Calculated properties

## cubic In4Sn4Bi3Sb (P-43m)
DFT-PBEsol results
remark: doubtful: the cell and its end members may not have kept one structure
enthalpy of mixing ΔH_mix from the F-43m end members InSnBi and InSnSb: -0.134 meV atom⁻¹